1. gas-phase dissociative ionization e⁻ + Pt(CO)₃(py) → Pt(CO)₃ + pyridine⁺ + 2 e⁻, py: pyridine: PBE0-D3(BJ)//ωB97X-D3(BJ) (remark: not checked against measurements) thermodynamic energy threshold E_thr at 0 K 9.29 eV
2. HfZrO4 in Pc, Al on Zr's site next to Si on Hf's site, polar orthorhombic phase, Hf and Zr in alternate (001) planes, charge -1, C1 symmetry, atom: the defect's Si, with 5 O as neighbours: DFT (r2SCAN) highest local vibrational mode (LVM) frequency with only this atom allowed to move 487 cm⁻¹, Einstein wavenumber along the intermediate principal axis (all other atoms fixed) 482 cm⁻¹, Einstein-oscillator wavenumber ν̃_E for one atom vibrating along its axis of smallest force constant in an otherwise rigid lattice 442 cm⁻¹, largest wavenumber from the one-atom partial Hessian (rest of the 96-site supercell frozen, one k-point) 505 cm⁻¹
3. uncovered GaAs (110) crystal face, etch step *GaCl + HCl(g) → *GaCl-Cl + H (on 1 As), where Cl is shared with Ga (HCl splitting its H-Cl bond; once the site has reacted with 1 HCl), periodic slab with a lateral area of 1.35 nm²: HSE06-D3(BJ)//r2SCAN+rVV10 (remark: not checked against measurements; a barrierless path may exist; a higher saddle may lie on the way; a lower path may exist; the molecule first splits at other atoms; the saddle covers only a later part of the step) activation energy relative to the start of the reaction path 1.13 eV, TS energy relative to isolated reactants -0.15 eV
4. amorphous HfO2 with 6.7 OH per nm², F atom (bonded to S, and to Hf of the surface) of intact adsorbed SF4, coverage 0.84 per nm²: r2SCAN ΔSCF on r2SCAN+rVV10 geometries (remark: its lab check passed, but had no case like this; one small patch, and a learned potential made the glass) F 1s binding energy (referenced to the vacuum level of the adsorbate-free surface, calibrated to one measured line) 690.09 eV
5. Q³ α-cristobalite SiO₂(101) surface (4.9 SiOH nm⁻²), gain peak (mostly the O-H stretch of weakly hydrogen-bonded OH bonded to Si; the higher in wavenumber of 2 such) in the infrared difference spectrum (after less before, reacting groups only, field normal to the surface, 20 cm-1 line width) of the step O-MoCl4* + BEt3 → O-MoEtCl3* + BEt2Cl (earlier: MoCl5 binds at O-H and loses Cl as HCl), lateral cell size 1.6 nm²: r2SCAN+rVV10 (remark: not checked against measurements; the product may have lower forms) per-cell gain in infrared absorption intensity, given as that of one equally tall line 130 km/mol
6. reaction MoH2(EtCp)2* → MoH2(cyclo[C(CH2CH2)CHCHCHCH])(EtCp)* + H* on Mo(110) precovered with 9.1 H per nm², simulation cell of 1.75 nm² in the surface plane: optB88-vdW//rev-vdW-DF2 (remark: the same calculation in rev-vdW-DF2 missed its lab check on clean surfaces' barriers) TS energy vs. gas-phase reactant -3.20 eV, ETS(covered) − ETS(clean), both relative to the gas phase 0.60 eV
7. Si₂H₆* → 2 SiH₃* on Si-terminated tetragonal MoSi₂(112) with 19.4 Mo/nm² preadsorbed, simulation cell of 1.24 nm² in the surface plane: harmonic transition-state theory on RPBE//rev-vdW-DF2 (remark: the surface itself rearranges; an adsorbed state may be short-lived; the layer rearranges into a lower form than its reference; the path may rise further; only an estimate, as no saddle converged; further bonds break past the saddle) log₁₀(k_−1/s⁻¹), reverse step, per site with θ = 1 for each reacting adsorbate, T = 300 °C -2.2
8. a parallel bilayer of MoSi2N4 sliding from AbBcBbA BcCaCcB to AbBcBbA CaAbAaC stacking, at -2% biaxial strain, sites lettered from the bottom, anions in capitals: optB86b-vdW (remark: not checked against measurements) formation energy of a shear domain wall within the FK model 1.453 eV/nm, γDW (tensile, Frenkel-Kontorova) 2.489 eV/nm, FK-model width of a tensile domain boundary 13.50 nm
9. the reaction CH3OH* → CH3O* + H* on Ir(111) precovered with 9.7 O per nm², 1.03 nm² cell: optB88-vdW//rev-vdW-DF2 (remark: not checked against measurements; the layer rearranges into a higher form than its reference, and a lower one may exist; the search may have missed a lower arrangement of the layer) ΔrE for separately adsorbed species 1.06 eV
10. bare Ru(0001), band of the up-and-down vibration of H bonded to three Ru (one mode per cell) at the reacting site before the step Et* + H* → C2H6 (earlier: C2H6 dissociates at a bond to H), 1.0 nm² cell: r2SCAN+rVV10 (remark: not checked against measurements) IIR per cell (E ⊥ surface) 0.1 km/mol
11. lone Pd adatom on H/Si(111) with every first-layer Si atom bearing one H: r2SCAN+rVV10 (remark: this method missed its lab check on barriers; the adatom is metastable, as it's lower once it enters or rearranges the surface; it lies within the top layers, so is no ordinary adatom; the saddle lies beneath the surface) minimum activation energy for surface diffusion by hopping 0.171 eV
12. θ-CuAl₂(001) (Al-terminated)/WC-type TaN(0001) (N-terminated) CSL interface with W in place of Cu, solute coverage 1 atom per 1.08 nm², 3:15 coincidence cell, 15° rotation, TaN strained 0.1% and -3.7%: RPBE (remark: the same calculation in r2SCAN missed its lab check; an idealized interface, with no sites tried inside the TaN; the fracture surfaces are metastable; a lower, rearranged form isn't counted; may depend strongly on the coverage; the conductor would break within itself first) ΔW_sep per solute atom (Rice-Wang), solute on the CuAl₂ fracture surface, negative for embrittlement -0.24 eV
13. bixbyite dysprosia, substitutional Mg impurity at the Dy site, site 8a, first coordination shell 6 × O, average site–O distance 2.28 Å: hybrid DFT (HSE06) (remark: the carriers may be the host's own; a charge may not be stable; not checked against measurements) highest stable charge state 3 e
14. sapphire (aluminum oxide), substitutional Ge impurity at the Al site paired with a substitutional Zr impurity at the Al site, charge +1, spin 1/2, about C3 symmetry, nucleus: O with 2 Al at 1.82 to 1.83 Å and 1 Zr at 2.08 Å, 2.34 Å from the atom with the most spin, mean of 3 alike: r2SCAN on HSE06 geometries (remark: this charge is never the stable one) N↑ − N↓ in the atom's Voronoi cell 0.121 electrons
15. SiH₃CH₃* → SiH₂CH₃* + H* on a CoSi(100) slab (Co/Si-terminated) with a preadsorbed EtCp coverage of 1.9 nm⁻², simulation cell of 1.56 nm² in the surface plane: RPBE//rev-vdW-DF2 (remark: the clean surface's cell may differ in width) ETS(covered) − ETS(clean), both relative to the gas phase 0.22 eV
16. wurtzite BeO in P63mc, Ir on Be's site: DD-RSH-CAM (remark: spin-orbit coupling matters here, and is left out; less sure for a partly filled d or f shell; the host's gap may be too wide) (0/-) defect level above the top of the valence band 7.14 eV, (0/-) defect level below the bottom of the conduction band 4.52 eV, (-/2-) defect level above the top of the valence band 8.08 eV, (-/2-) defect level below the bottom of the conduction band 3.59 eV, (2-/3-) defect level above the top of the valence band 9.12 eV, (2-/3-) defect level below the bottom of the conduction band 2.54 eV
17. titanium mononitride (TiN) in No. 225, periodically ordered alloy containing 1 Al_Ti per 8 Ti lattice sites, neutral Ti7AlN8 cell of symmetry Fm-3m, in tension along [100], other stresses relaxed: DFT (r2SCAN) stored elastic energy at 15% elongation 197.9 meV/atom, stored elastic energy at 17.5% elongation 244.0 meV/atom, stored elastic energy at 20% elongation 288.6 meV/atom
18. surface reaction CHCHCHCHCH_ads → CHCHCCHCH_ads + H_ads on CoSi₂(110), Co/Si termination: r2SCAN+rVV10//rev-vdW-DF2 (remark: not checked against measurements) ΔrE for separately adsorbed species -0.94 eV
19. trigonal diniobium nitride (Nb₂N) in No. 162, diffusion of interstitial C, at rest: C in a N site, N expelled, highest 3D-diffusion saddle, C with 4 Nb neighbours, host N off lattice sites: DFT (r2SCAN) lower C vibrational frequency ħω normal to the jump path in a rigid host lattice 26 meV, vibrational quantum of C for the higher of two modes orthogonal to the reaction coordinate (rigid host) 118 meV
20. NH₂/NH-terminated β-Si₃N₄(0001) (6.0 NH₂ nm⁻², 6.0 NH nm⁻²), band of the bend of NH bonded to two Si (one mode per cell) at the reacting site after the step N-HfCl3* + N2H4 → N-HfCl2(NHNH2)* + HCl (earlier: HfCl4 binds at N-H and loses Cl as HCl), lateral cell size 1.5 nm²: DFT (PBEsol) (remark: such values missed their lab check in r2SCAN+rVV10; the product may have lower forms) harmonic vibrational wavenumber ν̃ 1126 cm⁻¹
21. Ga vacancy near the Al₂SiO₅/GaN(0001) interface, 1.5 Å into GaN from interface 2, N-face GaN (0001̄) / Al₂SiO₅, 4-fold N coordination: HISS (remark: one site in one model; a metastable level in HSE06; the defect moves or rebonds away from this site; the same calculation in HSE06 missed its lab check) (+2/-1) charge transition level above the VBM of GaN 2.10 eV, (+1/0) charge transition level above the VBM of GaN 2.17 eV
22. amorphous In2O3, In atom (neighbours O at 2.09, 2.13, 2.16 and 2.19 Å; H at 1.84 Å; nearest metal In at 3.19 Å; 1.84 Å from the defect) at an O vacancy with one H 2.5 Å away (charge -1; as H on metal; the missing O was bonded to 3 In; the metals nearest to the vacant site are In at 1.7 Å, In at 2.0 Å, In at 2.5 Å, In at 3.3 Å and In at 4.0 Å): DFT (r2SCAN) (remark: not checked against measurements; a learned potential made the glass; it may ionize in a larger cell; metals trap two of the electrons, and in HSE06 such forms are almost never as stable as charge +1; without the cell's charged background, about 0.2 eV higher per unit of positive charge; with the core hole its sign may differ) In 1s binding energy shift without final-state effects, relative to the In average in the defect-free film 0.18 eV, initial-state chemical shift of the In 1s XPS binding energy from the same atom's defect-free value 0.03 eV
23. the gas-phase dissociation Cu(nacnac)(PF3)⁻ → Cu(PF3)⁻ + nacnac, nacnac: N,N'-dimethyl-2,4-pentanediiminato: ωB97M-V//ωB97X-D3(BJ) (remark: not checked against measurements) dissociation energy D_0 3.18 eV
24. N grain-boundary diffusion in fcc Rh along the Σ5 (310)[001] symmetric tilt boundary: RPBE (remark: the same calculation in r2SCAN missed its lab check) Q along [001] (formation + migration) 0.55 eV, Q along [13̄0] (formation + migration) 0.87 eV, minimum activation energy over directions, referenced to bulk diffusion -0.58 eV, ΔQ + E_seg for the direction of lowest activation energy, with ΔQ = Qgb − Q_bulk -1.76 eV